{"formula": "(10-10)-oriented Zn3Si2GeN6 surface", "sg": "P31m, #157", "case": "9.4 Å film", "xc": "LDA", "ionization potential [eV]": 5.56}
{"formula": "(0001)-oriented alpha-Al2O3 surface", "sg": "R-3c, #167", "case": "10.8 Å film", "xc": "r2SCAN", "ionization potential [eV]": 6.93}
{"formula": "(11-20)-oriented wurtzite MgTe surface", "case": "6.8 Å film", "xc": "PBE0@PBE", "ionization potential [eV]": 6.68}
{"formula": "alpha-cristobalite SiO2", "sg": "P41212", "case": "(100) surface, 4.9 Å film", "measured": "SiO2 (amorphous): ionisation energy = 9.4 eV", "xc": "LDA", "ionization potential [eV]": 8.83}
{"formula": "GeSi3", "sg": "Pmc21", "case": "(010) surface, 13.4 Å film, hydrogen-capped", "xc": "HSE06@PBE", "ionization potential [eV]": 4.73}
{"formula": "Sn2ZnO3", "case": "neutral Va_O defect (next to 1 Sn and 3 Zn) in a sheet, 36-atom cell", "xc": "r2SCAN", "remark": "doubtful: it relaxed to a cell whose proportions differ from the given one's by over 8%", "ionization potential [eV]": 5.01}
{"formula": "(11-20)-oriented Ga2Al3As4Sb surface", "sg": "R3m, #160", "case": "8.1 Å film", "xc": "PBE+D4", "ionization potential [eV]": 5.06}
{"formula": "LiCl", "sg": "P63mc", "case": "(10-10) surface, 6.8 Å film", "xc": "HSE06", "ionization potential [eV]": 8.57}
{"formula": "(100)-oriented Pb2Be2MgS5 surface", "sg": "C2/m, #12", "case": "12.9 Å film", "xc": "PBE", "ionization potential [eV]": 5.38}
{"formula": "HfVO4", "sg": "I41md", "case": "(110) surface, 4.7 Å film", "xc": "PBE", "ionization potential [eV]": 4.81}
{"formula": "(010)-oriented GeSi2N4 surface", "sg": "P2_1/m, #11", "case": "4.4 Å film", "xc": "LDA", "ionization potential [eV]": 6.27}
{"formula": "(11-20)-oriented InAlNSb surface", "sg": "P3m1, #156", "case": "3.9 Å film", "xc": "PBEsol", "ionization potential [eV]": 5.15}
{"formula": "InTeI", "sg": "P2_1/c, #14", "case": "isolated sheet, 1 layer", "xc": "HSE06@PBE", "ionization potential [eV]": 6.61}
{"formula": "SnGe4Se2Te3", "sg": "Cm", "case": "(010) surface, 6.2 Å film", "xc": "PBEsol", "ionization potential [eV]": 4.76}
{"formula": "SnSb2Te4", "sg": "R-3m", "case": "sheet, 2 layers", "xc": "rev-vdW-DF2", "ionization potential [eV]": 4.87}
{"formula": "(100)-oriented Li3PS4 surface", "sg": "I-42m, #121", "case": "8.3 Å film", "xc": "PW91", "ionization potential [eV]": 5.50}
{"formula": "(010)-oriented Hg3Se2Te surface", "sg": "Imm2, #44", "case": "6.8 Å film", "xc": "PBE", "ionization potential [eV]": 5.12}
{"formula": "(110)-oriented Zn3SO2 surface", "sg": "Cmc2_1, #36", "case": "15.3 Å film", "xc": "AM05", "ionization potential [eV]": 6.30}
{"formula": "CaSiGe", "sg": "R3m", "case": "(11-20) surface, 9.7 Å film", "xc": "r2SCAN+D3(BJ)", "ionization potential [eV]": 3.24}
{"formula": "(110)-oriented cubic BP surface", "case": "11.3 Å film", "xc": "HSE06@PBE", "ionization potential [eV]": 5.99}
{"formula": "InAl2P3", "sg": "Cmc21", "case": "(100) surface, 6.0 Å film", "xc": "PBE+D3(BJ)", "ionization potential [eV]": 5.82}
{"formula": "(11-20)-oriented PbSnS2 surface", "sg": "R-3m, #166", "case": "8.4 Å film", "xc": "LDA", "ionization potential [eV]": 4.81}
{"formula": "(10-10)-oriented wurtzite AlN surface", "sg": "P6_3mc, #186", "case": "8.1 Å film", "measured": "AlN (P63mc): ionisation energy = 9.5 eV (air-exposed epitaxial film, unchanged after sputter and anneal, synchrotron ARUPS)", "xc": "LDA", "ionization potential [eV]": 5.93}
{"formula": "(11-20)-oriented PbSnSSe surface", "sg": "R3m, #160", "case": "6.4 Å film", "xc": "HSE03", "ionization potential [eV]": 4.57}
{"formula": "(100)-oriented Ga4AlAs5 surface", "sg": "I-4, #82", "case": "18.0 Å film", "xc": "PBEsol", "ionization potential [eV]": 4.97}
{"formula": "(100)-oriented GeSiO4 surface", "sg": "P-42_1m, #113", "case": "4.4 Å film", "xc": "PBEsol", "ionization potential [eV]": 7.87}
{"formula": "Sr3CrN3", "sg": "P63/m", "case": "(0001) surface, 5.3 Å film", "xc": "PBE", "remark": "doubtful", "ionization potential [eV]": 2.33}
{"formula": "(010)-oriented TiO2 surface", "sg": "Pnma, #62", "case": "9.4 Å film", "measured": "TiO2 (anatase, I41/amd): ionisation energy = 7.3 eV (valence band maximum relative to vacuum)", "xc": "LAK", "ionization potential [eV]": 7.73}
{"formula": "PbSnO2", "sg": "P4/nmm", "case": "sheet, 5 layers", "xc": "revPBE+D3(BJ)", "remark": "doubtful", "ionization potential [eV]": 3.09}
{"formula": "(11-20)-oriented GaAlSb2 surface", "sg": "P3m1, #156", "case": "8.8 Å film", "xc": "BLYP+D3", "ionization potential [eV]": 4.51}
{"formula": "(100)-oriented InGa2Sb3 surface", "sg": "I-4m2, #119", "case": "4.4 Å film", "xc": "LDA", "ionization potential [eV]": 4.83}
{"formula": "Mg3ZnO4", "case": "(100) film, about 8 Å thick", "xc": "PBE", "ionization potential [eV]": 4.83}